Calculated properties

According to rev-vdW-DF2, Ru(CH3CH(CH2)CH3)F4* on Al–Ru-terminated RuAl(110) (remark: some starts fell apart, so it may be short-lived) has a shortest bond from adsorbate Ru to surface Ru of 2.41 Å, a shortest bond from adsorbate Ru to surface Al of 3.13 Å, a shortest bond from adsorbate F to surface Al of 1.82 Å, a Ru-C bond length within the adsorbate of 2.08 Å, a longest C-C bond length within the adsorbate of 1.53 Å and a longest Ru-F bond length within the adsorbate of 2.16 Å.